rev-vdW-DF2//r2SCAN+rVV10 gives the reaction O-H* + Hf(OiPr)4 → O-Hf(OiPr)3* + iPrOH (Hf(OiPr)4 = tetraisopropoxohafnium) at a full inhibitor layer of (dimethylamino)trimethylsilane (bound by SiMe3(NMe2) + H* → SiC3H9* + C2H7N; 2.5 per nm²), less one molecule per cell, on amorphous HfO2 with 6.7 OH per nm² (1.19 nm² cell) (remark: not checked against measurements; one patch of a glass that a learned potential made) a transition-state energy relative to the separated reactants of -0.71 eV, an activation energy Ea referenced to the adsorbed state of 0.33 eV, an inhibitor-induced shift in transition-state energy (inhibited minus uninhibited surface, each at its best site) of 1.41 eV, a ΔEr for forming the adsorbed products from the non-interacting reactants of -0.88 eV and an E(separated products) − E(separated reactants) of -0.60 eV.

r2SCAN+rVV10 gives the reaction WF6 → WF5* + F* at a full inhibitor layer of acetylacetone (enol) (bound by Hacac → C5H7O2* + ½ H2; 2.7 per nm²), less one molecule per cell, on bare W(110) (1.48 nm² cell) (remark: an unconfirmed saddle) a Bader partial charge on the reacting F atom in the transition-state structure of -0.72 e.

transition-state theory on optB88-vdW//r2SCAN+rVV10 gives the reaction C4H4N* + H2 → pyrrole + H* at a full inhibitor layer of pyrrole (bound by pyrrole → C4H4N* + ½ H2; 3.9 per nm²) on pristine TiN(100) (10 Pa gas pressure, 1.78 nm² cell) (remark: r2SCAN+rVV10 missed its lab check on layers' densities and losses; a lower path may exist) a lg(k_rev/s⁻¹), T = 250 °C of 8.6 and a log10 of the reactive sticking probability at 250 °C of -11.2.

transition-state theory on r2SCAN+rVV10 predicts that bis(cyclopentadienyl)cobalt adsorbed on a full inhibitor layer of butanethiol (bound by BuSH → C4H9S* + ½ H2; 5.7 per nm²) on bare ruthenium(0001) (1.57 nm² supercell) (remark: not checked against measurements; with estimated vibrations) has a molecular desorption activation energy from the local Arrhenius slope at 250 °C of 0.41 eV, a log10(A_des / s⁻¹) for molecular desorption at 250 °C of 16.5, a base-10 logarithm of the rate constant for desorption of the intact molecule in s⁻¹ at 150 °C of 11.5 and a base-10 logarithm of the rate constant for desorption of the intact molecule in s⁻¹ at 250 °C of 12.5.

r2SCAN+rVV10 predicts that HfCl4 adsorbed on a full inhibitor layer of (tert-butyl)(dimethylamino)dimethylsilane (bound by SiMe2(tBu)(NMe2) + H* → SiC6H15* + C2H7N; 2.1 per nm²) on amorphous SiO2 with 4.1 OH per nm² (1.45 nm² cell) (remark: not checked against measurements; one patch of a glass that a learned potential made; the slab has a lower form) has a molecular adsorption energy (negative if bound) of -0.77 eV.

transition-state theory on rev-vdW-DF2//r2SCAN+rVV10 gives the reaction O-H* + SiH2Cl2 → O-SiH2Cl* + HCl on amorphous Al2O3 with 7.2 OH per nm² (1.11 nm² cell, gas at 10 Pa) (remark: this method missed its lab check on sticking probabilities; a lower path may exist; an adduct forms first, over the path's highest saddle; includes a surface proton's move; one patch of a glass that a learned potential made; other bonds change too; the saddle covers only part of the step; the slab has a lower form) a log10 of the site-normalised net rate (s⁻¹) at 150 °C, parallel reactions not considered of 2.1, a log10 of the site-normalised net rate (s⁻¹) at 250 °C, parallel reactions not considered of 1.6, a log10 of the site-normalised net rate (s⁻¹) at 350 °C, parallel reactions not considered of 1.3 and a log10 of the site-normalised net rate (s⁻¹) at 450 °C, parallel reactions not considered of 1.1.

transition-state theory on optB88-vdW//r2SCAN+rVV10 predicts that the reaction Mo(cht)(CO)3 → Mo(cht)(CO)3* (between the inhibitors; Mo(cht)(CO)3 = tricarbonyl(cycloheptatriene)molybdenum) at a full inhibitor layer of bis(dimethylamino)dimethylsilane (bound by SiMe2(NMe2)2 → SiC6H17N2* + ½ H2; 2.0 per nm²) on bare molybdenum(110) (10 Pa gas pressure, 1.54 nm² cell) (remark: not checked against measurements; from a constrained structure, not a true saddle; the inhibitors move aside, over an unknown barrier; the top may be a constrained point on the way into the layer; with estimated vibrations) has a log10 of the forward rate constant from the adsorbed state (s⁻¹) at 250 °C of 1.3.

r2SCAN+rVV10 gives the reaction C2F3O2* + H2O → CF3COOH + OH* at a full inhibitor layer of CF3COOH (bound by CF3COOH → C2O2F3* + ½ H2; 6.1 per nm²) on bare copper(111) (1.48 nm² supercell) a Bader partial charge on the reacting H atom in the transition-state structure of 0.67 e.